DFT results

Crystal  Symmetry  Theory  Calculated E_gap [eV]
K₂AtBr₅  P1̄, no. 2  HSE06  2.5